We ran rev-vdW-DF2 on FeNbS4 (space group P-6m2) (+4.5% biaxial strain in the (0001) plane, other dimensions held) and found that its net magnetic moment is 0.28 μB/atom. We ran r2SCAN meta-GGA on cubic diamond (C) ((001) biaxial strain, ε = -1%) and found that its calculated band gap is 4.24 eV. In experiments on C (diamond, Fd-3m), the band gap is 5.45 eV (undoped). When LiPd (space group P-6m2) (+3% biaxial strain in the (10-10) plane) is calculated with PET-OMAD-S (machine-learned potential), the lowest optical phonon at the zone centre (negative if imaginary) is 132.0 cm⁻¹. We ran LDA (VWN) on MoTaS3Se (space group P-6m2, No. 187) (remark: doubtful: the average over energy may be far from the value at the Fermi level itself, and can even change the other way) and found that its density of states within about 0.4 eV of the Fermi level is 0.344 states/eV per atom. We ran DFT-LDA on YCd (space group Pm-3m, No. 221) (in the TmCd lattice) (remark: without LO-TO splitting) and found that its highest zone-center phonon frequency is 135 cm-1. When In5GaN6 (space group P3m1) (-1% uniaxial strain along [0001]) is calculated with PET-MAD-S 1.6 (machine-learned potential), the energy relative to the unstrained cell is 0.886 meV/atom and the uniaxial stress, positive in tension is -1.918 GPa. When KCu3MnS4 (space group P-43m, No. 215) is calculated with SCAN, the net magnetic moment is 0.33 μB/atom. We ran HSE06@PBE on Sb2S3 (space group R-3m) and found that its calculated smallest direct gap is 0.558 eV. Measurements on Sb2S3 (Pnma) find a smallest direct gap of 1.72 eV (single crystal, optical absorption).